First-principles data

With PBE+D3(BJ), we obtain for a sheet of InSe (two layers, parallel, Se over a hollow) an EA of 4.58 eV.

Calculations on CdMnS₂ [P3m1, trigonal] with DFT-PBE yield a crystallographic density Dx of 4.003 g cm⁻³, an average nearest-neighbor distance of 2.458 Å, a length of lattice vector a of 4.091 Å, a lattice parameter c of 6.627 Å and an average distance between Mn and its 4 nearest neighbours of 2.453 Å.

Calculations on ScAg₂Mg [Fm3̄m, cubic] with DFT-PBEsol yield a density of states within about 0.4 eV of the Fermi energy of 0.642 states/eV per atom.

With WC, we obtain for ScInGaN₃ [Imm2, orthorhombic] an electron band mass of 0.13 mₑ.

With DFT-PBEsol, we obtain for Hg2SiGeN4 [P3m1] (2 + 2 superlattice) (remark: doubtful) a density of states within about 0.4 eV of the Fermi energy of 0.127 states/eV per atom.

With DFT (LDA), we obtain for ordered Sn₀.₂₅Ge₀.₇₅S₀.₅Se₀.₅ [Pm, monoclinic] a cell volume per atom of 21.1 Å³ per atom.

Calculations on cubic antiperovskite Sr₃GeO with PBE+D3 yield an E_f of -1.46 eV/atom.

Calculations on Pb₂CSi [P4̄m2, tetragonal] with DFT-PBEsol yield an E_f of 1.10 eV/atom.

With DFT-PBEsol, we obtain for a freestanding sheet of CdSc₂Se₄ (bilayer, parallel stacking, Se above subsurface Se) a computed lowest direct bandgap of 1.323 eV.

With DFT (r2SCAN), we obtain for YNbN₂S [P6̄m2, hexagonal] (remark: doubtful: it includes the strain energy of another functional's geometry) an E_f of -1.63 eV/atom.

Calculations on a freestanding sheet of NbSSe (parallel bilayer, Se-on-S stacking) with DFT (LDA) yield a density of states within about 0.2 eV of the Fermi energy of 0.887 states/eV per atom and a binding energy per unit area between the two layers of 0.155 J/m^2.

Calculations on K2PtSeS [Pmmn] (2 + 2 superlattice) with DFT (LDA) yield a computed band gap of 0.87 eV.

Calculations on a freestanding sheet of GeScSbSe₄ (bilayer, one layer rotated by 180°, Se directly above Sb) with PBE+D3(BJ) (remark: doubtful) yield an EA of 4.86 eV.

Calculations on ordered Mg₀.₂₅Cd₀.₂₅Zn₀.₅Te [P3m1, trigonal] (superlattice with a 1 + 1 repeat) with PBE+U yield a direction-averaged hole mass mh (harmonic mean) of 0.308 mₑ.

With DFT-PBE, we obtain for ScInB2N4 [P3m1] (1 + 1 superlattice) a direction-averaged hole mass mh (harmonic mean) of 0.833 mₑ.

With PET-MAD-S 1.6 (machine-learned potential), we obtain for ordered Ba₀.₅Sr₀.₅Cl₂ [Pmmn, orthorhombic] (superlattice with a 2 + 2 repeat) a compression modulus of 35 GPa.

Calculations on MnFeCo₂Ni₂ [P4mm, tetragonal] (superlattice with a 1 + 1 repeat) with PET-OMat-S (machine-learned potential) yield a cell volume per atom of 11.1 Å³ per atom.

With DFT (LDA), we obtain for a freestanding sheet of ScBiSe₂Te (bilayer, one layer rotated by 180°, Te directly above Bi) (remark: doubtful) an IP of 4.14 eV.

Calculations on PdAuSn₄Bi₄ [P222₁, orthorhombic] (superlattice with a 2 + 2 repeat) with SCAN yield a computed band gap of 0.00 eV.

With SCAN, we obtain for a freestanding sheet of WSeTe (bilayer, one layer rotated by 180°, Te directly above W) (remark: doubtful) an EA of 4.65 eV.

With PBE+D3(BJ), we obtain for CuAu-ordered GaAs₀.₅Sb₀.₅ [P4̄m2, tetragonal] an E_f of -0.19 eV/atom.

With r²SCAN+SOC, we obtain for LaThZn₄ [Pmmm, orthorhombic] (superlattice with a 1 + 1 repeat) (remark: doubtful: it includes the strain energy of another functional's geometry) an E_f of -0.34 eV/atom.

Calculations on ordered In₀.₅Al₀.₂₅Ga₀.₂₅P [P4̄m2, tetragonal] (superlattice with a 1 + 1 repeat) with DFT-PBE yield a cell volume per atom of 23.6 Å³ per atom.

Calculations on a freestanding sheet of tungsten(IV) sulfide (WS₂) (parallel bilayer, S-on-W stacking) with DFT (LDA) (remark: doubtful) yield an IP of 5.51 eV.